Within rev-vdW-DF2//r2SCAN+rVV10, the etch reaction LaCl3(s) + 2 H2(g) → LaH2Cl(g) + 2 HCl(g) of LaCl3 bulk (P63/m) (remark: only r2SCAN+rVV10 has a lab check's verdict) is found to have an overall energy of reaction per atom etched of 8.05 eV. the gas-phase ligand exchange SiBr4 + Al(N(CH3)2)3 → SiBr3N(CH3)2 + Al(N(CH3)2)2Br was studied in transition-state theory with Eckart tunneling on PW6B95-D3(BJ)//ωB97X-D3(BJ) (remark: not checked against measurements), where its log10 of the high-pressure-limit rate constant (cm³ molecule⁻¹ s⁻¹) at 100 °C equals -16.6, its log10 of the high-pressure-limit rate constant (cm³ molecule⁻¹ s⁻¹) at 200 °C equals -16.5, its log10 of the high-pressure-limit rate constant (cm³ molecule⁻¹ s⁻¹) at 300 °C equals -16.3 and its log10 of the high-pressure-limit rate constant (cm³ molecule⁻¹ s⁻¹) at 400 °C equals -16.2. Within GGA-PBEsol, wurtzite GaN with Be on 8.33% of the cation sites and Hf on 8.33% of the cation sites (stress-free, one quasi-random Ga40Be4Hf4N48 cell, single domain) (remark: not checked against measurements) is found to have an elastic tensor component C11 of 319 GPa, an elastic tensor component C12 of 127 GPa, an elastic tensor component C13 of 104 GPa, an elastic tensor component C33 of 332 GPa and an elastic tensor component C44 of 83 GPa. Within optB88-vdW on rev-vdW-DF2 geometries, an ordered monolayer of the sulfonic acid C18H38O3S (R-SO3H → RSO3* + H*, R = octadecyl, H* on a surface anion) on bare hexagonal La2O3(0001) (remark: not checked against measurements; a small difference, which magnifies errors; at one density or more, includes a rearrangement of the surface) is found to have an incremental reaction energy per added molecule (2.99 → 3.74 nm⁻², negative if exothermic) of -4.7 eV and an incremental reaction energy per added molecule (3.74 → 4.99 nm⁻², negative if exothermic) of -1.0 eV. The phosphorus recoil atom in cubic InP (F-43m) (single 17.2 eV recoil event in a 144-atom cell at 0 K, 4-fold In coordination, launched ~3° from [110] and 33° from the vector to a bonded neighbour, initial line of flight passing 0.2 Å from the P atom 4.2 Å ahead) was studied in RPBE on r2SCAN geometries (remark: not checked against measurements), where its trajectory's peak potential energy above that of the defect-free crystal equals 12.09 eV. Within r2SCAN ΔSCF on r2SCAN+rVV10 geometries, a C atom (in CH2; bonded to 2 H, and to 3 Rh of the surface) of the adsorbed product of the step Me* → CH2* + H* (earlier: Me is adsorbed alone) on clean Rh(111) (1.01 nm⁻² coverage) (remark: not checked against measurements; the product may have lower forms) is found to have a XPS chemical shift of C 1s vs. C bonded to 4 H in CH4(g) (adsorbate-free surface work function added) of -2.08 eV, an initial-state C 1s binding energy shift (vs. C bound to 4 H in gaseous CH4, work function of the adsorbate-free surface added) of 2.80 eV and a final-state (FS) term of the C 1s CLS (ref. C bound to 4 H in CH4 gas, adsorbate-free surface WF added) of -4.88 eV. C on O's site in HfZrO4 (Pc) (on the O site with 1 Hf + 2 Zr neighbours at a mean 2.11 Å, net spin 1 μB at charge +1 and 0 μB at charge 0, in a metastable form at charge +1) was studied in HISS (remark: one charge is never the lowest (negative U); this method missed its lab check), where its ε(0/+1) − Ev equals 3.68 eV and its Ec − ε(0/+1) equals 2.82 eV. Within harmonic transition-state theory on rev-vdW-DF2, N2H4* dissociating to NH2NH* + H* on Ru(0001) at 1.9 chd/nm² (1.59 nm² cell, chd: 1,3-cyclohexadiene) (remark: this method missed its lab check on clean surfaces' barriers) is found to have a log10 of the rate constant of the forward reaction in s⁻¹ at 200 °C of 7.9, a log10 of the rate constant of the forward reaction in s⁻¹ at 300 °C of 8.9, a log10 of the rate constant of the forward reaction in s⁻¹ at 400 °C of 9.6 and a log10 of the reverse rate constant in s⁻¹ at 300 °C, per site at unit coverages of 0.7.